ordered In0.4Ga0.6N in R3m, No. 160 by PBEsol → density 6.509 g/cm³, mean distance to the nearest neighbour 1.991 Å, lattice constant a 3.313 Å, lattice constant c 40.97 Å, mean distance from the N site to its 4 nearest neighbours 2.038 Å
cubic ZrC by PBE → density 6.561 g/cm³, mean distance to the nearest neighbour 2.355 Å, lattice constant a 4.710 Å, mean distance from the Zr site to its 6 nearest neighbours 2.355 Å [measured: density 6730 kg/m³, or 6.73 g/cm³, a = 4.686 Å (NaCl type (B1))]